DFT results

crystal	symmetry	system	method	remark	result
tungsten	Pm-3n, no. 223	F<sub>i</sub> defect, HF and H<sub>2</sub> partial pressures of 1 bar each, compound formation neglected	PBEsol on rescaled r²SCAN geometries	not checked against measurements	base-10 logarithm of the solid solubility of fluorine at 100 °C in atoms per matrix atom -69.6; base-10 logarithm of the solid solubility of fluorine at 400 °C in atoms per matrix atom -40.7; base-10 logarithm of the solid solubility of fluorine at 800 °C in atoms per matrix atom -27.2
periclase (magnesium oxide)	-	F<sub>i</sub> defect	DD-RSH-CAM	a lower state may be missing; the guest may have taken a host atom's site; a further charge may be stable; this method missed its lab check	upper limit of the stable charge-state range 1 e
GeSi<sub>3</sub>	P-4m2, no. 115	W<sub>Si</sub> defect, ordered alloy, 1c site with 4 Si nearest neighbors at an average distance of 2.36 Å	DD-RSH-CAM	-	nearest-neighbor W-Si distance (charge state 0) 2.43 Å; W displacement from the ideal lattice site, charge state 0 0.04 Å; nearest-neighbor W-Si distance (charge state -1) 2.40 Å; W displacement from the ideal lattice site, charge state -1 0.04 Å
protonolysis reaction MoO<sub>2</sub>I<sub>2</sub>(g) + HCl(g) → MoO<sub>2</sub>ClI(g) + HI(g)	-	-	ωB97X-D3(BJ)	-	r(Mo–I) of the reacting bond in the first reactant 2.57 Å; MBO of the reacting Mo–I bond in reactant 1 1.12; Hirshfeld charge of Mo in the first reactant 0.75 e; R_H–Cl (reacting bond in reactant 2) 1.28 Å; Mayer's bond order for the reacting hydrogen-chlorine bond in the second-listed reactant 0.99
solid Al(C2H6Se)Cl3 (C2H6Se has SMILES C[Se]C)	-	molecular crystal, space group Pbcm, 4 formula units per primitive cell	PBE0-D4//rev-vdW-DF2	the same calculation in rev-vdW-DF2 missed its lab check on differences between like compounds; melting and decomposition are ignored; this method overstates metal-organics' vapor pressures, on average over tenfold	log10 of the vapor pressure in Pa at 25 °C 0.2; log10 of the vapor pressure in Pa at 75 °C 2.4; log10 of the vapor pressure in Pa at 125 °C 4.1; equilibrium sublimation temperature at p = 1 Torr 340 K
amorphous Si<sub>2</sub>N<sub>2</sub>O surface (NH<sub>2</sub>: 1.7 nm⁻², OH: 3.4 nm⁻², NH: 3.4 nm⁻²) with adsorbed CF<sub>3</sub>COOH	-	intact molecule, surface coverage 0.85 nm^-2	rev-vdW-DF2//r²SCAN+rVV10	not checked against measurements; one small patch, and a learned potential made the glass; the surface is metastable, as it has a lower form; at best metastable, as a reacted form is lower in r2SCAN+rVV10	adsorbate binding energy E<sub>b</sub> (more negative = stronger binding) -0.92 eV
asymmetric 52.2° grain boundary (5 -11 3)/(-5 -9 7) (Σ31) in CsCl-type NiAl	-	-	DFT (PBEsol)	not checked against measurements; may depend on the cell's size	GB energy 1.19 J/m²
monoclinic HfO<sub>2</sub>(001)/amorphous SiO<sub>2</sub> stack	-	O atom (bonded to 2 Si at 1.64 to 1.65 Å and 1 Hf at 2.48 Å; 1.7 Å from the defect's centre; 0.7 Å into the amorphous SiO2 from the interface) at an O vacancy (charge +2; 0.2 Å into the monoclinic HfO2 from the interface) in a stack	PBEsol ΔSCF on HSE06 geometries	atoms' shifts narrowly missed their lab check; one small model of the interface; includes a wider rearrangement of the stack; atoms move off their sites; the defect has rebonded away from its first site; not converged with the cell's size; includes this model's interface dipole	O 1s core-electron binding energy (CEBE) minus its mean inside the monoclinic HfO<sub>2</sub> without the defect 2.18 eV; initial-state O 1s binding-energy shift with respect to the mean peak position inside the monoclinic HfO<sub>2</sub> without the defect 1.05 eV; final-state contribution to the O 1s core-level shift relative to the average line inside defect-free monoclinic HfO<sub>2</sub> 1.13 eV
gas-phase reaction Si(CH2SiMe3)F3 → SiF3 + CH2SiMe3	-	-	a collision-limit estimate on CCSD(T)//PBE0-D3(BJ)	not checked against measurements	log10 of an upper bound on the high-pressure rate constant in s⁻¹ at 200 °C -27.4; log10 of an upper bound on the high-pressure rate constant in s⁻¹ at 300 °C -19.1; log10 of an upper bound on the high-pressure rate constant in s⁻¹ at 400 °C -13.3
the aqueous equilibrium [Zn(HSO4)(H2O)5]⁺ ⇌ [Zn(SO4)(H2O)5] + H⁺	-	ligand, in any protonation state: sulfate	ωB97M-V/SMD//B3LYP-D4 with 12 explicit outer waters	this method missed its lab check; the method's mean absolute error on like measurements is 1.6 log units	pKa (25 °C) -1.0; Δ<sub>r</sub>G° at 25 °C -5.9 kJ/mol
beta-silicon nitride	P6<sub>3</sub>/m, no. 176	Rh<sub>Si</sub> defect, net magnetization 1 μB (q = 0), 2 μB (q = -1)	HISS	the carrier changes its orbital on the way; such barriers missed their lab check, and real ones can be far lower	ΔE<sub>b</sub> for h⁺ capture (Marcus), initial charge state -1 0.79 eV
the reaction HI* + O* → OH* + I* on Si-terminated hexagonal MoSi2(10-11)	-	-	harmonic transition-state theory on rev-vdW-DF2	this method missed its lab check on barriers; the surface itself rearranges	log10 of the reverse rate coefficient in s⁻¹ per surface site at 300 °C, for unit coverages of the reacting species 1.6
ligand redistribution Sn(CH<sub>3</sub>)<sub>4</sub>(g) + AlH<sub>3</sub>(g) → SnH(CH<sub>3</sub>)<sub>3</sub>(g) + AlH<sub>2</sub>(CH<sub>3</sub>)(g)	-	-	PW6B95-D3(BJ)//ωB97X-D3(BJ)	not checked against measurements	heat of reaction ΔH at 298 K -20.7 kJ/mol
the reaction CH3O* → CH3* + O* on Cu(111)	-	-	harmonic transition-state theory on optB88-vdW//rev-vdW-DF2	the same calculation in rev-vdW-DF2 missed its lab check on barriers	log10 k<sub>fwd</sub> (s⁻¹) at 200 °C -5.4; log10 k<sub>fwd</sub> (s⁻¹) at 300 °C -2.2; log10 k<sub>fwd</sub> (s⁻¹) at 400 °C 0.1; log10 of the reverse rate coefficient in s⁻¹ per surface site at 300 °C, for unit coverages of the reacting species 3.0
a-InGaZnO<sub>4</sub> obtained at a quenching rate of 3 K ps⁻¹	-	Zn atom (bonded to 4 O; 3.02 Å from the defect) at interstitial H (charge +1; as a hydroxyl; nearest metals Zn at 2.5 Å, Zn at 2.6 Å, In at 2.7 Å, Zn at 2.9 Å and Zn at 3.0 Å)	DFT (r2SCAN)	not checked against measurements; a learned potential made the glass; without the cell's charged background, about 0.2 eV higher per unit of positive charge; with the core hole its sign may differ	initial-state contribution to the Zn 1s binding energy shift from the average over Zn atoms in the defect-free film 0.27 eV; initial-state Zn 1s core-level shift (CLS) from the same atom's binding energy in the pristine structure 0.01 eV
acetic acid adsorbed on amorphous Al2O3 with 7.2 F per nm²	-	intact molecule, surface coverage 0.90 nm^-2	r²SCAN+rVV10	one small patch, and a learned potential made the glass; the surface is metastable, as it has a lower form	deformation energy of the surface 0.61 eV; E<sub>def</sub>(adsorbate) 0.28 eV; interaction energy between the distorted adsorbate and distorted surface -2.75 eV; nonlocal correlation contribution to the adsorption energy (dispersion) -0.18 eV
C + Mo system (two neutral atoms in free space)	-	pair energy minus the sum of the isolated-atom energies, lowest state found	scalar-relativistic LDA	not checked against measurements	energy relative to the separated atoms at R = 0.4 Å 996.2 eV; energy relative to the separated atoms at R = 0.45 Å 718.9 eV; energy relative to the separated atoms at R = 0.5 Å 531.9 eV; energy relative to the separated atoms at R = 0.6 Å 304.7 eV; energy relative to the separated atoms at R = 0.7 Å 176.2 eV; energy relative to the separated atoms at R = 0.8 Å 101.2 eV
amorphous In-Ga-Zn oxide (In:Ga:Zn = 1:1:4)	-	Zn atom (bonded to 4 O; 3.93 Å from the defect) at interstitial H (charge -1; as H on metal; nearest metals Ga at 1.6 Å, Zn at 2.6 Å, Zn at 2.9 Å, Zn at 3.0 Å and Zn at 3.0 Å)	DFT (r2SCAN)	not checked against measurements; a learned potential made the glass; usually not the lowest form at this charge; without the cell's charged background, about 0.2 eV higher per unit of positive charge; with the core hole its sign may differ	initial-state contribution to the Zn 1s binding energy shift from the average over Zn atoms in the defect-free film -0.30 eV; initial-state Zn 1s core-level shift (CLS) from the same atom's binding energy in the pristine structure -0.03 eV
hydrolytic scission of the Si–N linkage of Si(NH<sub>2</sub>)<sub>2</sub>F-NHSiH<sub>3</sub>, a molecular model of silicon nitride, facilitated by F⁻ in aqueous medium	-	extra explicit waters: 3, etchant: 1 M, mechanism: associative	LC-ωPBE-D3(BJ)/SMD//B3LYP-D4	this method missed its lab check	ΔG(INT3, adduct) vs. separated reactants at 25 °C 37.2 kJ/mol; ΔG<sub>TS4</sub> relative to the sum of the isolated reactants (Si-N scission, T = 25 °C) 44.9 kJ/mol; free energy of the product complex with respect to the isolated reactants at 25 °C -37.5 kJ/mol
gas-phase silylation reaction InCl<sub>3</sub> + Si<sub>2</sub>H<sub>6</sub> → In(SiH<sub>3</sub>)Cl<sub>2</sub> + SiH<sub>3</sub>Cl	-	-	r²SCAN-D4//ωB97X-D3(BJ)	not checked against measurements	activation enthalpy at 298 K relative to the separated reactants on the singlet surface 93.0 kJ/mol
reaction Ru(cod)(CO)3* + O* → Ru(CO)3* + cyclo[CH(O)CH2CH2CHCHCH2CH2CH]* on Ru(0001)	-	cod: 1,5-cyclooctadiene	r²SCAN+rVV10//rev-vdW-DF2	the same calculation in rev-vdW-DF2 missed its lab check; a ligand is bound by another atom than usual; the barrier may be too low, as DFT didn't follow the whole path; a much lower path may exist; only an estimate, as no saddle converged	activation barrier with respect to the separately adsorbed reactants 3.95 eV
amorphous In-Zn-O with In:Zn = 1:5	-	Zn atom (neighbours O at 1.91, 2.00 and 2.03 Å; nearest metal Zn at 2.79 Å; 2.1 Å from the defect) at an O vacancy (charge +1; the missing O was bonded to 4 Zn; nearest metals Zn at 1.8 Å, Zn at 2.1 Å, Zn at 2.3 Å, Zn at 2.6 Å and Zn at 3.6 Å)	LAK on r²SCAN geometries	a learned potential made the glass; it may ionize in a larger cell; this form is never the stable one in HSE06	site-projected s spin magnetisation (PAW sphere) 0.004 electrons; p contribution to the atom's net spin in its projector augmented-wave (PAW) sphere 0.012 electrons; n<sub>d</sub>↑ − n<sub>d</sub>↓ in the atom's PAW sphere 0.018 electrons
wurtzite aluminum nitride	P6<sub>3</sub>mc, no. 186	P<sub>Al</sub> defect, charge -1, spin 1/2, about Cs symmetry, nucleus: P with 2 N at 1.77 Å, part of the defect and with the most spin	DD-PBE0 on HSE06 geometries	this charge is never the stable one	Voronoi spin population of the atom 0.501 electrons
SiF4 adsorbed on Si-terminated C54-TiSi2(111)	-	-	detailed balance with unit sticking on optB88-vdW//rev-vdW-DF2	the same calculation in rev-vdW-DF2 missed its lab check on binding energies	log10 of the desorption rate constant in s⁻¹ at 200 °C 12.5; log10 of the desorption rate constant in s⁻¹ at 300 °C 12.8; log10 of the desorption rate constant in s⁻¹ at 400 °C 13.0